Calculated properties

1. aqueous [RuOF4(HF)], distorted octahedral, triplet: B3LYP-D4/C-PCM with no outer waters minimum Ru–F bond length 1.834 angstrom, maximum bond length r<sub>max</sub>(Ru–F) 1.884 angstrom, bond length from Ru to HF 2.384 Å, ruthenium–oxo bond distance 1.652 angstrom
2. [RuF3(OH)(H2O)2] dissolved in water, octahedrally coordinated, triplet spin state: B3LYP-D4/C-PCM with no outer waters minimum Ru–F bond length 1.898 angstrom, maximum bond length r<sub>max</sub>(Ru–F) 1.927 angstrom, Ru–O(hydroxide) bond distance 1.903 angstrom, length of the shortest Ru–OH₂ bond 2.074 angstrom, Ru–H2O bond length (max) 2.138 angstrom
3. [RuOF<sub>4</sub>(H<sub>2</sub>O)] (solvent: water), octahedral, triplet: B3LYP-D4/C-PCM with no outer waters minimum Ru–F bond length 1.848 angstrom, maximum bond length r<sub>max</sub>(Ru–F) 1.892 angstrom, ruthenium–oxo bond distance 1.667 angstrom, Ru–OH2 bond length 2.212 angstrom